Calculated properties

[DFT-r2SCAN] rutile titanium dioxide, Mo at the Ti position (remark: the spin is unsure): local magnetic moment on the Mo atom in charge state -1, within its PAW sphere = 1.97 μ_B
[DFT-r2SCAN] monoclinic boron carbide in Cm, Mo interstitial defect (remark: the spin is unsure; a lower state may be missing): local magnetic moment on the Mo atom in charge state -1, within its PAW sphere = 0.34 μ_B
[r²SCAN+rVV10] 1T-HfS2 in P-3m1, interstitial Mo (remark: a lower state may be missing; the spin is unsure; this charge state isn't settled): local magnetic moment on the Mo atom in charge state +3, within its PAW sphere = 2.25 μ_B, local magnetic moment on the Mo atom in charge state +2, within its PAW sphere = 1.73 μ_B